Simulation summary

| formula | system | theory | remark | result |
|---|---|---|---|---|
| Pt3Sn(111) on IrO2(100) (rutile structure) | - | r2SCAN+rVV10 | this method failed its lab check | work of separation 2.25 J/m2; metal–substrate work of adhesion Wa (not exceeding 2σ_metal) 2.25 J/m2; wetting angle 71 deg |
| amorphous SiO2/largely crystalline HfO2 with an oxide layer of 50% Ce and 50% Mg | - | DFT (r2SCAN) | a learned potential made the glass | ΔVT -0.422 V; increase in total thickness (Δd) 2.214 Å; energy per cation relative to the crystalline oxide 0.293 eV |
| Ti3Ir on diamond(110) | - | DFT (r2SCAN) | - | energy per unit interface area 2.50 J/m2 |
| Ca-terminated CaTiO3(010)–Ag(001) interface | - | r2SCAN+rVV10 with HSE06 band edges | - | electron Schottky barrier 1.26 eV |
| GaSb(110)/AgInSe2(110) heterointerface | - | r2SCAN+rVV10 | not checked against measurements | valence band discontinuity ΔEv (positive if higher in GaSb) 0.93 eV; conduction band discontinuity ΔEc (positive if higher in GaSb) 0.88 eV |
| I4/mmm NbGa3(101) on P63/mmc AgCoO2(0001) | - | r2SCAN+rVV10 | - | minimum interfacial distance 1.90 Å; potential step due to the interface dipole 0.30 eV |
| Al- or In-site Sn at the In0.5Al0.5As-on-InP(001) interface | 0.72×10¹⁴ per cm² | DFT (r2SCAN) | - | segregation energy from bulk InP -0.07 eV; segregation energy from bulk In0.5Al0.5As -0.02 eV |
| bilayer Co(OH)2 | - | r2SCAN+rVV10 | this method failed a lab check: normal stiffness | layer-breathing force constant per unit area (Kz) 175.8 GPa/nm |
| Au(111) on SrO-ended SrTiO3(001) (cubic perovskite structure) | - | r2SCAN+rVV10 | - | interfacial spacing d 2.75 Å |
| Ti2AlN(0001)/Ba4Ta2O9(0001) | - | r2SCAN+rVV10 with HSE06 band edges | this method failed a lab check: a barrier's change between two metals on one substrate | electron Schottky barrier 4.76 eV; hole Schottky barrier 0.84 eV |
| cubic LaAlO3(100) grown on Cu3NbS4(100) | - | r2SCAN+rVV10 | - | work of separation 1.21 J/m2; minimum interfacial distance 2.03 Å; potential step due to the interface dipole -1.88 eV |
| Fe3O4(100) grown on tetragonal BaTiO3(100) | - | r2SCAN+rVV10 | this method failed a lab check: work of separation | work of separation 2.12 J/m2 |
| amorphous BO1.09N0.27/4H-SiC stack | - | dielectric-dependent PBE0 | a learned potential made the glass | computed energy gap of the insulator 8.368 eV |
| In0.5625Al0.4375As0.5625Sb0.4375/InAs0.5P0.25Sb0.25 heterojunction, coherently strained to (001)-oriented GaSb | - | HSE06+SOC | - | conduction band discontinuity ΔEc (positive if higher in InAs0.5P0.25Sb0.25) -0.600 eV; valence band discontinuity ΔEv (positive if higher in In0.5625Al0.4375As0.5625Sb0.4375) -0.074 eV; computed Eg(In0.5625Al0.4375As0.5625Sb0.4375) 0.896 eV; computed Eg(InAs0.5P0.25Sb0.25) 0.222 eV |
| F-43m SiGe(110) on P-4m2 Si3Ge(112) [diamond structure (110)] | - | r2SCAN+rVV10 with dielectric-dependent hybrid r2SCAN band edges | not checked against measurements | valence band discontinuity ΔEv (positive if higher in SiGe) 0.19 eV; conduction band discontinuity ΔEc (positive if higher in SiGe) 0.40 eV |
| Y3Si5 in contact with Si(111), with interfacial Be | - | r2SCAN with HSE06 band edges | this method failed its lab check | electron Schottky barrier 0.12 eV; hole Schottky barrier 1.00 eV |
| I41/amd Mo2N(001) on Pnma SrZrO3(010) | - | r2SCAN+rVV10 | - | minimum interfacial distance 2.14 Å; potential step due to the interface dipole 0.94 eV |
| Bi substituting for Si at the MoSi2(110)/Si(001) interface | 1.12×10¹⁴ per cm² | DFT (r2SCAN) | a nearly equal site gives another shift; an idealized interface; this method failed its lab check | electron Schottky barrier height shift, doped minus undoped -0.09 eV |
| AgAlS2(103) grown on CuGaSe2(103) | - | r2SCAN+rVV10 | - | work of separation 1.69 J/m2; minimum distance across the interface 2.29 Å; interface dipole barrier 0.61 eV |
| YbSi2(10-11) grown on AlAs(110) | - | r2SCAN+rVV10 | this method failed a lab check: work of separation | work of separation 1.29 J/m2 |
| NiSi(001) grown on RbAlF4(001) | - | r2SCAN+rVV10 | - | minimum interfacial distance 3.34 Å; potential step due to the interface dipole 0.77 eV |
| F-43m AlSb(110) on I-42d CuGaTe2(110) | - | r2SCAN+rVV10 with HSE06 band edges | this method missed its lab check | conduction band discontinuity ΔEc (positive if higher in AlSb) 0.40 eV |
| Sb2Se3(100) grown on CdTe(110) | - | r2SCAN+rVV10 | - | work of separation 0.19 J/m2; minimum interfacial distance 2.88 Å; potential step due to the interface dipole -0.18 eV |
| CaAg on Ge(001) | - | r2SCAN with HSE06 band edges | this method failed its lab check | electron Schottky barrier 0.28 eV; hole Schottky barrier 0.37 eV |